Computed values

According to r2SCAN, Sr₂H₂Po (I4/mmm) has a minimum strontium–hydrogen bond distance d_min of 2.50 Å and a minimum strontium–polonium bond distance d_min of 3.58 Å.